Simulation summary

MgZn3Te4 in No. 215 / vdW-DF3-opt2 / volume per atom: 30 Å3/atom